First-principles data

According to RS-DDH, the cadmium mercury sulfide CdHgS$_2$ in #122 ((100) biaxial strain, ε = +0.5%) has a calculated smallest direct gap of 1.124 eV.
At the DFT (PBEsol) level, the strontium platinum hydride SrPtH$_4$ in #71 shows an atomic volume of 11.8 Å^3/atom.
At the r2SCAN0 level, the cesium rubidium sulfide Cs$_3$RbS$_2$ in #115 shows a calculated E$_g$ of 3.59 eV.
At the PET-OMAD-S (machine-learned potential) level, the barium ruthenium iridium arsenide BaRuIrAs$_2$ in #119 shows a polycrystalline shear modulus in the Voigt-Reuss-Hill approximation of 41.22 GPa, a VRH Young's modulus of 106.1 GPa, an elastic stiffness coefficient c$_{11}$ of 175.0 GPa, an elastic stiffness coefficient c$_{12}$ of 66.01 GPa, an elastic stiffness coefficient c$_{13}$ of 55.31 GPa and an elastic stiffness coefficient c$_{33}$ of 90.14 GPa.
According to r2SCAN meta-GGA, the Pb-Sn compound Pb$_7$Sn$_3$ in #12 has an atomic volume of 30.1 Å^3/atom.
According to HSEsol, TaLi$_3$Se$_3$S in #8 has a calculated E$_g$ of 3.10 eV.
According to DFT-LDA, TiCo3Zn2 in P4/mmm has an electronic density of states near the Fermi level (within about 0.2 eV) of 0.625 states/eV per atom.
According to SevenNet-0+D3(BJ) (machine-learned potential), ScGaZnO4 in R3m (-0.75% biaxial strain in the (0001) plane) has an E(ε) − E(0) of 1.121 meV/atom and an average of the two in-plane principal stresses (tension taken as positive) of -2.132 GPa.
At the r2SCAN meta-GGA level, the Y-Ni-Hg-Sn compound YNiHgSn$_2$ in #119 shows a ρ of 8.682 g/cc, a mean NN distance of 2.828 Å, an a-axis length of 4.336 Å, a unit-cell parameter c of 11.91 Å and a mean Sn-site bond distance (CN = 5) of 2.707 Å.
At the HSE06 hybrid DFT level, the magnesium zinc selenide MgZnSe$_2$ in #160 ((0001) biaxial strain, ε = -3.6%) shows a calculated smallest direct gap of 2.802 eV.
At the PET-OMAD-S (machine-learned potential) level, Ga$_3$BNP$_3$ in #38 shows an atomic volume of 15.5 Å^3/atom.
At the DFT-LDA level, ReHfS$_2$Te$_2$ in #156 shows an atomic volume of 22.1 Å^3/atom.
According to DFT (PBEsol), Pb$_5$CdS$_2$Se$_4$ in #1 has a calculated smallest direct gap of 0.372 eV.
At the r2SCAN meta-GGA level, InGaBP3 in P63mc (-2% biaxial strain in the (0001) plane) shows an E(ε) − E(0) of 9.190 meV/atom and an average of the two in-plane principal stresses (tension taken as positive) of -4.005 GPa.
At the DFT (PBEsol) level, Ba$_3$SSe$_2$ in #71 shows a polycrystalline transverse sound velocity of 2.201 km/s and a θ$_D$ from elastic constants of 224.9 K.
At the PET-OMat-S (machine-learned potential) level, the Sc-Hf-Ti-Ir compound Sc$_4$HfTiIr$_6$ in #12 ((100) biaxial strain, ε = -0.5%) (remark: without LO-TO splitting) shows a highest phonon wavenumber at q = 0 (without LO–TO splitting) of 283 cm^-1.
At the r2SCANh level, GdSiO in #12 (+1% uniaxial strain parallel to [11$\bar{2}$0]) shows an atomic volume of 17.9 Å^3/atom.
At the r2SCAN meta-GGA level, the Ta-Ru-Zn compound TaRu$_3$Zn$_2$ in #123 shows a calculated E$_g$ of 0.00 eV.
At the SevenNet-0+D3(BJ) (machine-learned potential) level, CaReF6 in R-3 shows a polycrystalline shear modulus in the Voigt-Reuss-Hill approximation of 10.77 GPa, a VRH Young's modulus of 23.63 GPa, an elastic stiffness coefficient c$_{11}$ of 19.93 GPa, an elastic stiffness coefficient c$_{12}$ of -4.15 GPa, an elastic stiffness coefficient c$_{13}$ of 11.24 GPa and an elastic stiffness coefficient c$_{33}$ of 33.61 GPa.
At the MACE-MPA-0 (machine-learned potential) level, the zirconium vanadium nitride ZrVN in #156 shows a polycrystalline shear modulus in the Voigt-Reuss-Hill approximation of 32.71 GPa, a VRH Young's modulus of 91.03 GPa, an elastic stiffness coefficient c$_{11}$ of 216.3 GPa, an elastic stiffness coefficient c$_{12}$ of 92.39 GPa, an elastic stiffness coefficient c$_{13}$ of 99.94 GPa and an elastic stiffness coefficient c$_{33}$ of 244.4 GPa.
According to DFT (PBEsol), Ge3Si in R-3m has a heat of formation of 0.01 eV per atom.
According to r2SCAN meta-GGA, the Co-Pd compound CoPd$_5$ in #189 (remark: doubtful: the run may have ended in a false, metastable or unconverged electronic or spin state) has a lowest zone-center optical phonon frequency (negative if imaginary) of -185.7 cm^-1.
According to SCAN+rVV10, Al$_5$N$_2$SbP$_2$ in #8 has a heat of formation of -0.73 eV per atom.
At the r2SCAN meta-GGA level, the barium scandium oxide Ba$_2$ScO$_3$ in #71 (+1.5% uniaxial strain parallel to [001]) shows an electronic density of states near the Fermi level (within about 0.2 eV) of 0.121 states/eV per atom, an E(ε) − E(0) of 1.607 meV/atom and a longitudinal stress in uniaxial tension (+) or compression (−) of 1.817 GPa.